Relaxed structures from a DFT study of the reaction N-H* + AlCl3 → N-AlCl2* + HCl (first ligand exchange) on Si(100)-(2×1), with one NH2 and one H on each dimer, and every NH2 on the same side of the row

They can include metastable forms, forms that only their symmetry keeps from distorting, and reference structures, such as a clean host or a free molecule. Many lattices were held, and may come from another functional. Learned potentials proposed many of the starting structures, and made any amorphous part.

A slab (1 Al, 3 Cl, 28 H, 4 N and 56 Si atoms), relaxed in r2SCAN+rVV10 with the first 32 atoms held:
92
Lattice="10.8715 0 0 0 10.8715 0 0 0 27.5" pbc="T T F"
H 0.806 0.806 6.006
H 6.239 0.804 6
H 1.912 1.912 6.006
H 7.35 1.914 6
H 3.524 3.524 6.006
H 8.957 3.522 6
H 4.63 4.63 6.006
H 10.068 4.632 6
H 0.804 6.239 6
H 6.242 6.242 6.006
H 7.348 7.348 6.006
H 1.914 7.35 6
H 3.522 8.957 6
H 8.959 8.959 6.006
H 4.632 10.068 6
H 10.066 10.066 6.006
Si 0 0 6.928
Si 5.436 0 6.928
Si 2.718 2.718 6.928
Si 8.154 2.718 6.928
Si 0 5.436 6.928
Si 5.436 5.436 6.928
Si 2.718 8.154 6.928
Si 8.154 8.154 6.928
Si 4.077 1.359 8.287
Si 9.513 1.359 8.287
Si 1.359 4.077 8.287
Si 6.795 4.077 8.287
Si 4.077 6.795 8.287
Si 9.513 6.795 8.287
Si 1.359 9.513 8.287
Si 6.795 9.513 8.287
Si 8.131 0.023 9.644
Si 5.461 2.693 9.64
Si 10.848 2.742 9.642
Si 8.177 5.413 9.641
Si 2.693 5.461 9.643
Si 0.02 8.134 9.644
Si 5.412 8.178 9.642
Si 2.741 10.849 9.641
Si 1.361 1.362 10.913
Si 4.079 4.075 10.908
Si 6.793 6.794 10.913
Si 9.511 9.515 10.924
Si 6.796 1.358 11.081
Si 9.512 4.078 11.079
Si 1.355 6.8 11.082
Si 4.075 9.513 11.079
Si 0.012 0 12.236
Si 2.729 2.712 12.225
Si 5.442 5.426 12.224
Si 8.156 8.142 12.236
Si 8.157 2.716 12.478
Si -0.001 5.435 12.478
Si 2.717 8.157 12.481
Si 5.438 10.867 12.478
Si 9.618 1.308 13.722
Si 4.008 1.431 13.72
Si 1.445 4.003 13.702
Si 6.722 4.147 13.718
Si 4.151 6.711 13.701
Si 9.436 6.862 13.732
Si 6.846 9.407 13.724
Si 1.291 9.594 13.735
Si 4.92 3.234 14.924
Si 7.642 5.933 14.949
Si 8.673 10.352 14.865
Si 2.219 0.517 14.953
Si 0.537 2.252 14.989
Si 3.199 4.957 14.956
Si 5.905 7.614 14.988
Si 10.385 8.64 14.952
H 2.626 0.14 16.339
H 5.308 2.849 16.319
H 8.021 5.523 16.335
H 10.769 8.256 16.334
N 8.076 0.079 16.531
N 2.663 5.496 16.504
H 8.223 1.09 16.58
N 0.262 2.828 16.597
N 5.334 7.887 16.598
H 7.06 10.836 16.564
H 10.575 3.661 16.732
H 4.504 8.447 16.738
H 2.141 4.84 17.073
H 3.32 6.025 17.065
H 0.109 2.16 17.344
H 6.002 8.022 17.349
Cl 8.334 8.163 18.16
Al 8.744 10.247 18.228
Cl 10.817 10.714 18.221
Cl 7.604 0.456 19.635

A slab (1 Al, 3 Cl, 28 H, 4 N and 56 Si atoms), relaxed in r2SCAN+rVV10 with the first 32 atoms held:
92
Lattice="10.8715 0 0 0 10.8715 0 0 0 27.5" pbc="T T F"
H 0.806 0.806 6.006
H 6.239 0.804 6
H 1.912 1.912 6.006
H 7.35 1.914 6
H 3.524 3.524 6.006
H 8.957 3.522 6
H 4.63 4.63 6.006
H 10.068 4.632 6
H 0.804 6.239 6
H 6.242 6.242 6.006
H 7.348 7.348 6.006
H 1.914 7.35 6
H 3.522 8.957 6
H 8.959 8.959 6.006
H 4.632 10.068 6
H 10.066 10.066 6.006
Si 0 0 6.928
Si 5.436 0 6.928
Si 2.718 2.718 6.928
Si 8.154 2.718 6.928
Si 0 5.436 6.928
Si 5.436 5.436 6.928
Si 2.718 8.154 6.928
Si 8.154 8.154 6.928
Si 4.077 1.359 8.287
Si 9.513 1.359 8.287
Si 1.359 4.077 8.287
Si 6.795 4.077 8.287
Si 4.077 6.795 8.287
Si 9.513 6.795 8.287
Si 1.359 9.513 8.287
Si 6.795 9.513 8.287
Si 8.131 0.018 9.644
Si 5.452 2.691 9.64
Si 10.847 2.748 9.64
Si 8.177 5.425 9.643
Si 2.687 5.461 9.644
Si 0.016 8.126 9.643
Si 5.42 8.175 9.643
Si 2.752 10.848 9.64
Si 1.371 1.369 10.899
Si 4.072 4.078 10.91
Si 6.805 6.806 10.931
Si 9.497 9.492 10.923
Si 6.786 1.349 11.075
Si 9.517 4.094 11.076
Si 1.346 6.793 11.087
Si 4.088 9.509 11.079
Si 2.716 2.723 12.24
Si 5.451 5.419 12.212
Si 0.036 10.842 12.182
Si 8.147 8.155 12.291
Si 8.139 2.737 12.44
Si 10.849 5.454 12.512
Si 2.729 8.144 12.46
Si 5.451 10.853 12.497
Si 9.587 1.273 13.604
Si 4.012 1.433 13.711
Si 1.441 4.029 13.745
Si 6.733 4.16 13.717
Si 4.17 6.71 13.674
Si 1.287 9.561 13.7
Si 9.417 6.873 13.8
Si 6.851 9.422 13.809
Si 0.498 2.161 14.827
Si 2.226 0.478 14.913
Si 4.935 3.226 14.914
Si 8.728 10.382 14.889
Si 3.24 4.968 14.962
Si 7.614 5.932 15.014
Si 5.876 7.615 15.04
Si 10.405 8.659 14.991
H 2.582 0.149 16.324
H 5.319 2.837 16.31
H 7.992 5.4 16.353
H 0.026 8.341 16.351
H 7.513 0.747 16.532
N 10.676 2.541 16.522
H 10.1 3.385 16.45
N 2.822 5.593 16.517
H 4.234 8.418 16.544
N 8.393 0.226 16.555
N 5.086 7.868 16.562
H 3.518 6.225 16.909
H 8.189 10.198 17.101
H 0.567 2.803 17.152
H 2.468 4.981 17.24
H 5.706 8.168 17.31
Cl 8.09 8.248 17.298
Al 9.651 1.237 17.575
Cl 0.256 10.848 18.363
Cl 8.503 2.478 18.832

A slab (1 Al, 3 Cl, 28 H, 4 N and 56 Si atoms), relaxed in r2SCAN+rVV10 with the first 32 atoms held:
92
Lattice="10.8715 0 0 0 10.8715 0 0 0 27.5" pbc="T T F"
H 0.806 0.806 6.006
H 6.239 0.804 6
H 1.912 1.912 6.006
H 7.35 1.914 6
H 3.524 3.524 6.006
H 8.957 3.522 6
H 4.63 4.63 6.006
H 10.068 4.632 6
H 0.804 6.239 6
H 6.242 6.242 6.006
H 7.348 7.348 6.006
H 1.914 7.35 6
H 3.522 8.957 6
H 8.959 8.959 6.006
H 4.632 10.068 6
H 10.066 10.066 6.006
Si 0 0 6.928
Si 5.436 0 6.928
Si 2.718 2.718 6.928
Si 8.154 2.718 6.928
Si 0 5.436 6.928
Si 5.436 5.436 6.928
Si 2.718 8.154 6.928
Si 8.154 8.154 6.928
Si 4.077 1.359 8.287
Si 9.513 1.359 8.287
Si 1.359 4.077 8.287
Si 6.795 4.077 8.287
Si 4.077 6.795 8.287
Si 9.513 6.795 8.287
Si 1.359 9.513 8.287
Si 6.795 9.513 8.287
Si 8.13 0.018 9.644
Si 5.452 2.691 9.64
Si 10.848 2.748 9.64
Si 8.177 5.425 9.643
Si 2.688 5.46 9.644
Si 0.017 8.126 9.642
Si 5.42 8.175 9.643
Si 2.753 10.849 9.64
Si 1.372 1.37 10.9
Si 4.073 4.078 10.911
Si 6.805 6.807 10.93
Si 9.497 9.493 10.922
Si 6.785 1.349 11.075
Si 9.518 4.094 11.076
Si 1.347 6.792 11.086
Si 4.089 9.51 11.078
Si 2.718 2.723 12.243
Si 5.452 5.42 12.211
Si 0.037 10.842 12.182
Si 8.149 8.156 12.29
Si 8.138 2.737 12.44
Si 10.85 5.453 12.511
Si 2.73 8.144 12.458
Si 5.452 10.853 12.497
Si 9.587 1.273 13.603
Si 4.014 1.433 13.714
Si 1.442 4.031 13.747
Si 6.732 4.161 13.717
Si 4.172 6.71 13.674
Si 1.289 9.562 13.698
Si 9.419 6.873 13.799
Si 6.854 9.423 13.808
Si 0.498 2.161 14.826
Si 2.227 0.478 14.914
Si 4.935 3.229 14.917
Si 8.731 10.382 14.889
Si 3.24 4.972 14.965
Si 7.616 5.933 15.012
Si 5.878 7.615 15.038
Si 10.408 8.659 14.989
H 2.581 0.147 16.325
H 5.323 2.843 16.312
H 7.993 5.398 16.35
H 0.029 8.343 16.349
H 10.097 3.39 16.447
H 7.509 0.714 16.55
N 10.672 2.545 16.519
N 2.822 5.608 16.514
N 8.4 0.212 16.56
N 5.098 7.867 16.566
H 4.25 8.421 16.56
H 3.525 6.228 16.914
H 8.215 10.178 17.103
H 0.562 2.804 17.151
H 2.428 5.017 17.234
H 5.728 8.159 17.31
Cl 8.107 8.237 17.313
Al 9.647 1.243 17.574
Cl 0.262 10.869 18.368
Cl 8.488 2.484 18.82

A slab (1 Al, 3 Cl, 28 H, 4 N and 56 Si atoms), relaxed in r2SCAN+rVV10 with the first 32 atoms held:
92
Lattice="10.8715 0 0 0 10.8715 0 0 0 27.5" pbc="T T F"
H 0.806 0.806 6.006
H 6.239 0.804 6
H 1.912 1.912 6.006
H 7.35 1.914 6
H 3.524 3.524 6.006
H 8.957 3.522 6
H 4.63 4.63 6.006
H 10.068 4.632 6
H 0.804 6.239 6
H 6.242 6.242 6.006
H 7.348 7.348 6.006
H 1.914 7.35 6
H 3.522 8.957 6
H 8.959 8.959 6.006
H 4.632 10.068 6
H 10.066 10.066 6.006
Si 0 0 6.928
Si 5.436 0 6.928
Si 2.718 2.718 6.928
Si 8.154 2.718 6.928
Si 0 5.436 6.928
Si 5.436 5.436 6.928
Si 2.718 8.154 6.928
Si 8.154 8.154 6.928
Si 4.077 1.359 8.287
Si 9.513 1.359 8.287
Si 1.359 4.077 8.287
Si 6.795 4.077 8.287
Si 4.077 6.795 8.287
Si 9.513 6.795 8.287
Si 1.359 9.513 8.287
Si 6.795 9.513 8.287
Si 8.128 0.024 9.643
Si 5.449 2.696 9.644
Si 10.849 2.744 9.64
Si 8.176 5.423 9.642
Si 2.693 5.459 9.645
Si 0.021 8.123 9.64
Si 5.414 8.177 9.643
Si 2.75 10.851 9.639
Si 1.375 1.371 10.905
Si 4.07 4.079 10.926
Si 6.8 6.806 10.925
Si 9.504 9.498 10.907
Si 6.782 1.356 11.078
Si 9.514 4.085 11.074
Si 1.355 6.791 11.086
Si 4.08 9.514 11.08
Si 5.455 5.424 12.226
Si 0.04 10.839 12.178
Si 2.711 2.725 12.259
Si 8.147 8.166 12.261
Si 8.147 2.725 12.452
Si 10.861 5.438 12.494
Si 2.726 8.148 12.472
Si 5.438 10.862 12.493
Si 9.582 1.239 13.601
Si 4.006 1.434 13.729
Si 6.726 4.141 13.73
Si 4.165 6.712 13.695
Si 9.435 6.878 13.739
Si 1.278 9.564 13.713
Si 1.428 4.023 13.769
Si 6.866 9.446 13.773
Si 0.466 2.151 14.849
Si 2.211 0.484 14.929
Si 4.928 3.225 14.944
Si 10.355 8.674 14.948
Si 3.234 4.969 14.978
Si 7.645 5.937 14.952
Si 5.916 7.63 14.987
Si 8.66 10.434 14.965
H 2.567 0.148 16.339
H 5.307 2.847 16.339
H 8.023 5.535 16.342
H 10.791 8.277 16.314
N 8.329 0.321 16.473
N 10.637 2.495 16.543
H 10.082 3.354 16.496
N 2.821 5.612 16.53
N 5.362 7.888 16.619
H 4.601 8.545 16.751
H 7.473 0.033 16.937
H 3.523 6.223 16.941
H 0.52 2.709 17.198
H 2.426 5.017 17.245
H 6.071 8.051 17.325
Al 9.502 1.2 17.532
Cl 0.135 10.764 18.346
H 9.415 9.071 18.353
Cl 8.533 8.123 18.454
Cl 8.587 2.444 18.979

A slab (1 Al, 3 Cl, 28 H, 4 N and 56 Si atoms), relaxed in r2SCAN+rVV10 with the first 32 atoms held:
92
Lattice="10.8715 0 0 0 10.8715 0 0 0 27.5" pbc="T T F"
H 0.806 0.806 6.006
H 6.239 0.804 6
H 1.912 1.912 6.006
H 7.35 1.914 6
H 3.524 3.524 6.006
H 8.957 3.522 6
H 4.63 4.63 6.006
H 10.068 4.632 6
H 0.804 6.239 6
H 6.242 6.242 6.006
H 7.348 7.348 6.006
H 1.914 7.35 6
H 3.522 8.957 6
H 8.959 8.959 6.006
H 4.632 10.068 6
H 10.066 10.066 6.006
Si 0 0 6.928
Si 5.436 0 6.928
Si 2.718 2.718 6.928
Si 8.154 2.718 6.928
Si 0 5.436 6.928
Si 5.436 5.436 6.928
Si 2.718 8.154 6.928
Si 8.154 8.154 6.928
Si 4.077 1.359 8.287
Si 9.513 1.359 8.287
Si 1.359 4.077 8.287
Si 6.795 4.077 8.287
Si 4.077 6.795 8.287
Si 9.513 6.795 8.287
Si 1.359 9.513 8.287
Si 6.795 9.513 8.287
Si 8.128 0.023 9.643
Si 5.449 2.696 9.644
Si 10.849 2.744 9.64
Si 8.176 5.422 9.642
Si 2.693 5.459 9.645
Si 0.022 8.122 9.64
Si 5.414 8.177 9.643
Si 2.75 10.851 9.639
Si 1.375 1.371 10.905
Si 4.069 4.078 10.925
Si 6.8 6.805 10.924
Si 9.505 9.498 10.907
Si 6.782 1.355 11.077
Si 9.515 4.084 11.073
Si 1.356 6.79 11.086
Si 4.08 9.513 11.08
Si 5.454 5.423 12.225
Si 0.041 10.838 12.179
Si 2.71 2.724 12.259
Si 8.148 8.164 12.258
Si 8.149 2.723 12.45
Si 10.862 5.437 12.494
Si 2.726 8.147 12.474
Si 5.437 10.861 12.492
Si 9.582 1.237 13.601
Si 4.005 1.433 13.728
Si 6.727 4.139 13.726
Si 4.165 6.71 13.695
Si 9.436 6.877 13.738
Si 1.278 9.564 13.716
Si 1.428 4.022 13.772
Si 6.865 9.443 13.769
Si 2.212 0.484 14.931
Si 0.464 2.15 14.852
Si 4.929 3.223 14.942
Si 7.648 5.933 14.948
Si 10.354 8.673 14.948
Si 3.236 4.967 14.98
Si 5.92 7.626 14.984
Si 8.655 10.432 14.962
H 2.573 0.148 16.34
H 5.311 2.847 16.337
H 8.024 5.528 16.338
H 10.796 8.27 16.31
N 8.316 0.322 16.468
N 10.625 2.495 16.543
H 10.064 3.35 16.488
N 2.828 5.61 16.533
N 5.369 7.885 16.617
H 4.611 8.546 16.744
H 7.454 0.045 16.926
H 3.53 6.223 16.94
H 0.503 2.719 17.202
H 2.44 5.013 17.25
H 6.08 8.052 17.321
Al 9.497 1.19 17.526
H 9.409 9.037 18.311
Cl 0.139 10.742 18.3
Cl 8.542 8.074 18.399
Cl 8.591 2.409 18.998

A slab (1 Al, 3 Cl, 28 H, 4 N and 56 Si atoms), relaxed in r2SCAN+rVV10 with the first 32 atoms held:
92
Lattice="10.8715 0 0 0 10.8715 0 0 0 27.5" pbc="T T F"
H 0.806 0.806 6.005
H 6.239 0.804 6
H 1.912 1.912 6.005
H 7.35 1.914 6
H 3.524 3.524 6.005
H 8.957 3.522 6
H 4.63 4.63 6.005
H 10.068 4.632 6
H 0.804 6.239 6
H 6.242 6.242 6.005
H 7.348 7.348 6.005
H 1.914 7.35 6
H 3.522 8.957 6
H 8.959 8.959 6.005
H 4.632 10.068 6
H 10.066 10.066 6.005
Si 0 0 6.928
Si 5.436 0 6.928
Si 2.718 2.718 6.928
Si 8.154 2.718 6.928
Si 0 5.436 6.928
Si 5.436 5.436 6.928
Si 2.718 8.154 6.928
Si 8.154 8.154 6.928
Si 4.077 1.359 8.287
Si 9.513 1.359 8.287
Si 1.359 4.077 8.287
Si 6.795 4.077 8.287
Si 4.077 6.795 8.287
Si 9.513 6.795 8.287
Si 1.359 9.513 8.287
Si 6.795 9.513 8.287
Si 8.133 0.026 9.642
Si 5.463 2.702 9.641
Si 10.848 2.738 9.645
Si 8.175 5.403 9.638
Si 2.697 5.462 9.643
Si 0.03 8.136 9.641
Si 5.407 8.177 9.641
Si 2.729 10.848 9.644
Si 1.346 1.351 10.929
Si 4.085 4.085 10.916
Si 6.781 6.777 10.901
Si 9.528 9.527 10.914
Si 6.804 1.369 11.077
Si 9.511 4.071 11.081
Si 1.367 6.805 11.083
Si 4.061 9.508 11.078
Si 2.738 2.703 12.209
Si 8.179 8.118 12.173
Si 10.857 0.01 12.282
Si 5.43 5.444 12.257
Si 5.429 0.005 12.444
Si 8.162 2.715 12.5
Si 0.011 5.432 12.459
Si 2.716 8.158 12.509
Si 6.875 9.409 13.604
Si 4.015 1.431 13.714
Si 1.457 3.999 13.667
Si 6.719 4.146 13.731
Si 9.449 6.864 13.697
Si 9.6 1.322 13.806
Si 4.153 6.732 13.772
Si 1.278 9.594 13.765
Si 4.919 3.232 14.935
Si 7.667 5.94 14.922
Si 5.995 7.674 14.94
Si 8.625 10.327 14.872
Si 2.23 0.521 14.957
Si 0.572 2.276 14.999
Si 3.182 4.941 14.965
Si 10.35 8.635 14.962
H 2.65 0.153 16.343
H 7.106 0.534 16.302
H 5.301 2.832 16.325
H 8.041 5.6 16.33
H 10.669 8.21 16.352
N 2.542 5.385 16.502
N 7.792 10.667 16.489
N 0.405 2.911 16.605
N 5.833 8.268 16.588
H 10.558 3.617 16.729
H 7.209 9.827 16.69
H 5 8.799 16.822
H 1.963 4.681 16.952
H 3.117 5.87 17.177
H 0.284 2.216 17.337
H 6.025 7.618 17.343
Cl 10.699 10.767 18.002
Cl 8.236 2.454 18.147
Al 8.624 0.359 18.15
Cl 7.6 10.125 19.626

A slab (1 Al, 3 Cl, 28 H, 4 N and 56 Si atoms), relaxed in r2SCAN+rVV10 with the first 32 atoms held:
92
Lattice="10.8715 0 0 0 10.8715 0 0 0 27.5" pbc="T T F"
H 0.806 0.806 6.005
H 6.239 0.804 6
H 1.912 1.912 6.005
H 7.35 1.914 6
H 3.524 3.524 6.005
H 8.957 3.522 6
H 4.63 4.63 6.005
H 10.068 4.632 6
H 0.804 6.239 6
H 6.242 6.242 6.005
H 7.348 7.348 6.005
H 1.914 7.35 6
H 3.522 8.957 6
H 8.959 8.959 6.005
H 4.632 10.068 6
H 10.066 10.066 6.005
Si 0 0 6.928
Si 5.436 0 6.928
Si 2.718 2.718 6.928
Si 8.154 2.718 6.928
Si 0 5.436 6.928
Si 5.436 5.436 6.928
Si 2.718 8.154 6.928
Si 8.154 8.154 6.928
Si 4.077 1.359 8.287
Si 9.513 1.359 8.287
Si 1.359 4.077 8.287
Si 6.795 4.077 8.287
Si 4.077 6.795 8.287
Si 9.513 6.795 8.287
Si 1.359 9.513 8.287
Si 6.795 9.513 8.287
Si 8.126 0.024 9.638
Si 5.447 2.697 9.645
Si 10.85 2.745 9.642
Si 8.178 5.421 9.642
Si 2.694 5.456 9.643
Si 0.024 8.118 9.639
Si 5.413 8.179 9.643
Si 2.749 10.852 9.64
Si 1.375 1.372 10.911
Si 4.065 4.075 10.931
Si 6.797 6.802 10.918
Si 9.503 9.497 10.897
Si 6.786 1.357 11.074
Si 9.519 4.089 11.077
Si 1.356 6.782 11.085
Si 4.079 9.516 11.083
Si 5.447 5.43 12.223
Si 8.15 8.163 12.247
Si 0.027 10.838 12.173
Si 2.703 2.729 12.274
Si 8.151 2.726 12.448
Si 5.438 0.002 12.492
Si 0.003 5.428 12.507
Si 2.727 8.138 12.466
Si 9.598 1.255 13.609
Si 4.007 1.441 13.741
Si 6.726 4.146 13.716
Si 4.174 6.722 13.7
Si 9.434 6.877 13.731
Si 1.288 9.57 13.693
Si 1.442 4.022 13.808
Si 6.873 9.451 13.756
Si 2.225 0.462 14.929
Si 0.487 2.142 14.888
Si 7.64 5.941 14.936
Si 10.37 8.674 14.939
Si 8.69 10.412 14.943
Si 4.942 3.234 14.958
Si 3.269 4.985 15.011
Si 5.939 7.662 14.981
H 2.592 0.03 16.304
H 5.38 2.851 16.333
H 8.025 5.551 16.329
H 10.753 8.303 16.334
N 8.44 0.209 16.549
H 9.788 1.789 16.609
N 10.621 2.415 16.563
H 10.255 3.366 16.634
N 3.047 5.609 16.606
N 5.605 8.125 16.611
H 7.52 0.589 16.745
H 2.585 6.502 16.716
H 5.213 9.04 16.788
H 5.167 7.437 17.212
H 8.733 10.51 17.335
H 2.792 4.971 17.351
Cl 2.719 2.588 17.928
Al 0.683 2.026 18.228
Cl 0.454 10.801 18.469
Cl 10.536 3.234 19.625

A slab (1 Al, 3 Cl, 28 H, 4 N and 56 Si atoms), relaxed in r2SCAN+rVV10 with the first 32 atoms held:
92
Lattice="10.8715 0 0 0 10.8715 0 0 0 27.5" pbc="T T F"
H 0.806 0.806 6.005
H 6.239 0.804 6
H 1.912 1.912 6.005
H 7.35 1.914 6
H 3.524 3.524 6.005
H 8.957 3.522 6
H 4.63 4.63 6.005
H 10.068 4.632 6
H 0.804 6.239 6
H 6.242 6.242 6.005
H 7.348 7.348 6.005
H 1.914 7.35 6
H 3.522 8.957 6
H 8.959 8.959 6.005
H 4.632 10.068 6
H 10.066 10.066 6.005
Si 0 0 6.928
Si 5.436 0 6.928
Si 2.718 2.718 6.928
Si 8.154 2.718 6.928
Si 0 5.436 6.928
Si 5.436 5.436 6.928
Si 2.718 8.154 6.928
Si 8.154 8.154 6.928
Si 4.077 1.359 8.287
Si 9.513 1.359 8.287
Si 1.359 4.077 8.287
Si 6.795 4.077 8.287
Si 4.077 6.795 8.287
Si 9.513 6.795 8.287
Si 1.359 9.513 8.287
Si 6.795 9.513 8.287
Si 8.126 0.024 9.639
Si 5.448 2.696 9.645
Si 10.85 2.745 9.642
Si 8.179 5.421 9.641
Si 2.693 5.456 9.644
Si 0.023 8.119 9.639
Si 5.413 8.179 9.642
Si 2.748 10.853 9.64
Si 1.375 1.372 10.912
Si 4.066 4.075 10.93
Si 6.8 6.805 10.918
Si 9.503 9.497 10.898
Si 6.785 1.358 11.076
Si 9.52 4.089 11.077
Si 1.354 6.783 11.086
Si 4.08 9.516 11.08
Si 5.453 5.427 12.218
Si 0.028 10.837 12.174
Si 2.707 2.726 12.274
Si 8.147 8.167 12.251
Si 8.153 2.728 12.449
Si -0.001 5.432 12.51
Si 2.723 8.143 12.464
Si 5.439 10.869 12.491
Si 9.596 1.253 13.606
Si 4.011 1.435 13.739
Si 6.722 4.141 13.718
Si 4.164 6.712 13.686
Si 9.433 6.883 13.737
Si 1.284 9.57 13.699
Si 1.439 4.021 13.803
Si 6.867 9.448 13.764
Si 2.223 0.464 14.931
Si 0.483 2.145 14.885
Si 7.638 5.94 14.936
Si 10.37 8.675 14.949
Si 8.687 10.412 14.943
Si 4.933 3.234 14.951
Si 3.243 4.99 15.003
Si 5.916 7.635 14.971
H 2.589 0.035 16.307
H 5.374 2.851 16.325
H 8.013 5.56 16.336
H 10.745 8.31 16.346
N 8.419 0.202 16.548
N 2.835 5.684 16.525
H 9.761 1.842 16.596
N 10.607 2.447 16.551
H 10.263 3.407 16.609
N 5.384 7.9 16.61
H 7.482 0.51 16.78
H 4.721 8.648 16.779
H 3.501 6.37 16.869
H 2.56 5.061 17.275
H 6.079 7.893 17.346
H 8.82 10.576 17.337
Cl 2.698 2.611 17.908
Al 0.664 2.061 18.22
Cl 0.408 10.838 18.468
Cl 10.533 3.283 19.617

A slab (1 Al, 3 Cl, 28 H, 4 N and 56 Si atoms), relaxed in r2SCAN+rVV10 with the first 32 atoms held:
92
Lattice="10.8715 0 0 0 10.8715 0 0 0 27.5" pbc="T T F"
H 0.806 0.806 6.006
H 6.239 0.804 6
H 1.912 1.912 6.006
H 7.35 1.914 6
H 3.524 3.524 6.006
H 8.957 3.522 6
H 4.63 4.63 6.006
H 10.068 4.632 6
H 0.804 6.239 6
H 6.242 6.242 6.006
H 7.348 7.348 6.006
H 1.914 7.35 6
H 3.522 8.957 6
H 8.959 8.959 6.006
H 4.632 10.068 6
H 10.066 10.066 6.006
Si 0 0 6.928
Si 5.436 0 6.928
Si 2.718 2.718 6.928
Si 8.154 2.718 6.928
Si 0 5.436 6.928
Si 5.436 5.436 6.928
Si 2.718 8.154 6.928
Si 8.154 8.154 6.928
Si 4.077 1.359 8.287
Si 9.513 1.359 8.287
Si 1.359 4.077 8.287
Si 6.795 4.077 8.287
Si 4.077 6.795 8.287
Si 9.513 6.795 8.287
Si 1.359 9.513 8.287
Si 6.795 9.513 8.287
Si 8.126 0.024 9.639
Si 5.448 2.696 9.644
Si 10.85 2.744 9.642
Si 8.179 5.421 9.642
Si 2.695 5.456 9.643
Si 0.023 8.12 9.639
Si 5.413 8.18 9.644
Si 2.749 10.853 9.64
Si 1.375 1.37 10.911
Si 4.065 4.073 10.928
Si 6.799 6.804 10.918
Si 9.501 9.497 10.9
Si 6.785 1.357 11.075
Si 9.518 4.087 11.077
Si 1.358 6.785 11.081
Si 4.082 9.52 11.084
Si 5.452 5.423 12.216
Si 0.028 10.837 12.175
Si 2.707 2.726 12.271
Si 8.149 8.163 12.252
Si 5.438 0.005 12.498
Si 8.151 2.723 12.45
Si 0.006 5.43 12.499
Si 2.725 8.144 12.463
Si 9.595 1.251 13.611
Si 4.005 1.443 13.748
Si 6.729 4.147 13.717
Si 4.168 6.713 13.682
Si 9.439 6.872 13.728
Si 1.29 9.573 13.697
Si 1.441 4.022 13.795
Si 6.869 9.449 13.763
Si 2.224 0.464 14.939
Si 0.487 2.146 14.879
Si 7.64 5.949 14.928
Si 10.373 8.67 14.934
Si 8.689 10.406 14.947
Si 4.943 3.239 14.961
Si 3.264 4.985 15.003
Si 5.905 7.657 14.966
H 2.579 0.039 16.316
H 5.375 2.862 16.338
H 8.024 5.557 16.321
H 10.754 8.299 16.331
N 5.293 8.114 16.513
N 8.409 0.175 16.554
H 9.763 1.87 16.597
N 10.616 2.459 16.55
H 10.284 3.424 16.606
N 3.026 5.63 16.595
H 2.449 6.459 16.678
H 7.471 0.467 16.801
H 4.734 7.416 16.994
H 5.892 8.603 17.166
H 2.811 4.977 17.341
H 8.852 10.584 17.341
Cl 2.713 2.589 17.927
Al 0.668 2.065 18.22
Cl 0.386 10.845 18.474
Cl 10.55 3.3 19.615

A slab (28 H, 4 N and 56 Si atoms), relaxed in r2SCAN+rVV10 with the first 32 atoms held:
88
Lattice="10.8715 0 0 0 10.8715 0 0 0 27.5" pbc="T T F"
H 0.806 0.806 6.006
H 6.239 0.804 6
H 1.912 1.912 6.006
H 7.35 1.914 6
H 3.524 3.524 6.006
H 8.957 3.522 6
H 4.63 4.63 6.006
H 10.068 4.632 6
H 0.804 6.239 6
H 6.242 6.242 6.006
H 7.348 7.348 6.006
H 1.914 7.35 6
H 3.522 8.957 6
H 8.959 8.959 6.006
H 4.632 10.068 6
H 10.066 10.066 6.006
Si 0 0 6.928
Si 5.436 0 6.928
Si 2.718 2.718 6.928
Si 8.154 2.718 6.928
Si 0 5.436 6.928
Si 5.436 5.436 6.928
Si 2.718 8.154 6.928
Si 8.154 8.154 6.928
Si 4.077 1.359 8.287
Si 9.513 1.359 8.287
Si 1.359 4.077 8.287
Si 6.795 4.077 8.287
Si 4.077 6.795 8.287
Si 9.513 6.795 8.287
Si 1.359 9.513 8.287
Si 6.795 9.513 8.287
Si 8.131 0.023 9.642
Si 5.46 2.697 9.642
Si 10.849 2.742 9.642
Si 8.172 5.415 9.642
Si 2.695 5.46 9.643
Si 0.024 8.132 9.642
Si 5.412 8.177 9.643
Si 2.741 10.846 9.64
Si 1.357 1.354 10.912
Si 4.08 4.081 10.917
Si 6.791 6.794 10.921
Si 9.513 9.513 10.916
Si 6.794 1.359 11.079
Si 9.51 4.078 11.076
Si 1.364 6.801 11.081
Si 4.074 9.511 11.081
Si 2.729 2.703 12.219
Si 5.432 5.439 12.246
Si 8.159 8.148 12.231
Si 0.002 10.869 12.235
Si 8.161 2.712 12.475
Si 0.004 5.435 12.468
Si 2.725 8.152 12.491
Si 5.44 10.863 12.475
Si 9.599 1.292 13.726
Si 4.011 1.428 13.72
Si 1.444 3.999 13.688
Si 6.723 4.14 13.716
Si 9.453 6.869 13.721
Si 6.885 9.446 13.715
Si 1.283 9.584 13.726
Si 4.16 6.73 13.753
Si 2.208 0.513 14.932
Si 4.917 3.236 14.924
Si 7.657 5.932 14.921
Si 10.359 8.666 14.944
Si 0.522 2.242 14.954
Si 3.187 4.947 14.951
Si 5.98 7.663 14.966
Si 8.665 10.39 14.964
H 2.58 0.139 16.334
H 5.295 2.856 16.324
H 8.023 5.56 16.327
H 10.73 8.292 16.343
N 2.567 5.403 16.504
N 8.327 0.017 16.6
N 0.235 2.777 16.595
N 5.757 8.137 16.633
H 7.878 0.919 16.705
H 10.514 3.595 16.69
H 5.066 8.849 16.837
H 2.048 4.695 17.011
H 3.135 5.955 17.131
H 10.777 2.063 17.236
H 7.835 10.208 17.17
H 5.71 7.405 17.329
